PW6B95-D3(BJ)//ωB97X-D3(BJ) predicts that the post-reactive complex for MoCl₄ + Al(CH₃)₃ → Mo(CH₃)Cl₃ + Al(CH₃)₂Cl (ligand exchange, gas phase) (in the S = 1 spin state) (remark: not checked against measurements) has a relative enthalpy at 298 K (vs. separated reactants) of -146.2 kJ/mol.
ωB97M-V//ωB97X-D3(BJ) gives the product complex of the gas-phase silylation Hf(N(CH3)2)4 + SiH4 → Hf(N(CH3)2)3(SiH3) + HN(CH3)2 (multiplicity = 1) (remark: not checked against measurements) a relative enthalpy at 298 K (vs. separated reactants) of 15.1 kJ/mol.
PBE0-D3(BJ)//ωB97X-D3(BJ) predicts that an intermediate of the gas-phase oxidative addition CoCp(CO) + Si2H6 → Co(SiH3)2Cp(CO) (2S + 1 = 3, old and new bonds coexisting) (remark: not checked against measurements) has a relative enthalpy at 298 K (vs. separated reactants) of -37.8 kJ/mol.
r²SCAN-D4//ωB97X-D3(BJ) gives the product complex of the gas-phase reaction Ru(EtCp)(dmpd) + Si(NH2)4 → Ru(NHSi(NH2)3)(dmpd) + EtCpH (singlet; second reactant: a molecular model of an amino group; surface modeled: silicon nitride; EtCpH: 1-ethylcyclopentadiene, dmpd: 2,4-dimethylpentadienyl) (remark: not checked against measurements) a relative enthalpy at 298 K (vs. separated reactants) of 101.7 kJ/mol.
PW6B95-D3(BJ)//ωB97X-D3(BJ) gives the RhCl(PF₃)₂···CH₄ precursor complex on the gas-phase oxidative-addition pathway to RhH(CH₃)Cl(PF₃)₂ (multiplicity = 1) (remark: not checked against measurements) a relative enthalpy at 298 K (vs. separated reactants) of -39.1 kJ/mol.
PBE0-D3(BJ)//ωB97X-D3(BJ) gives the complex of MoO₂(SiHCl₂)F with HF resulting from gas-phase silyl group transfer between MoO₂F₂ and SiH₂Cl₂ (multiplicity = 1) (remark: not checked against measurements) a relative enthalpy at 298 K (vs. separated reactants) of 73.9 kJ/mol.
ωB97M-V//ωB97X-D3(BJ) predicts that an intermediate in the gas-phase ligand-exchange reaction CuCl + Al(C₂H₅)₃ → Cu(C₂H₅) + Al(C₂H₅)₂Cl (2S+1 = 1, both reactant-side and product-side bonds present) (remark: not checked against measurements) has a relative enthalpy at 298 K (vs. separated reactants) of -155.9 kJ/mol.
PBE0-D3(BJ)//ωB97X-D3(BJ) predicts that the reactant complex of the gas-phase ligand exchange Si(CH3)3(N(CH3)2) + SiH2Cl2 → SiCl(CH3)3 + SiH2ClN(CH3)2 (multiplicity = 1) (remark: not checked against measurements) has a relative enthalpy at 298 K (vs. separated reactants) of -21.6 kJ/mol.
PBE0-D3(BJ)//ωB97X-D3(BJ) gives the entrance-channel complex for gas-phase MoOCl₄ + Si(OH)(OSiH₃)₃ → MoO(OSi(OSiH₃)₃)Cl₃ + HCl (singlet; second reactant: a molecular model of a lone silanol; surface modeled: silica) (remark: not checked against measurements) a relative enthalpy at 298 K (vs. separated reactants) of -66.5 kJ/mol.
ωB97M-V//ωB97X-D3(BJ) gives the reactant complex of the gas-phase oxidative addition Ir(acac)(CO) + SiH2Cl2 → IrH(SiHCl2)(acac)(CO) (singlet; acac: acetylacetonate) (remark: not checked against measurements) a relative enthalpy at 298 K (vs. separated reactants) of -99.8 kJ/mol.
PBE0-D3(BJ)//ωB97X-D3(BJ) gives the post-reaction complex of the abstraction TaBr₅ + SiCl₃ → TaBr₄ + SiBrCl₃ in the gas phase (S = 1/2) (remark: not checked against measurements; strong spin-orbit coupling is left out) a relative enthalpy at 298 K (vs. separated reactants) of -88.8 kJ/mol.
PBE0-D3(BJ)//ωB97X-D3(BJ) gives the product complex of the gas-phase reaction WF6 + HOSiH2OSiH2OH → W(OSiH2OSiH2OH)F5 + HF (singlet; path: proton relay through the neighboring OH; second reactant: a molecular model of a pair of neighbouring silanols; surface modeled: silica) (remark: not checked against measurements) a relative enthalpy at 298 K (vs. separated reactants) of -55.1 kJ/mol.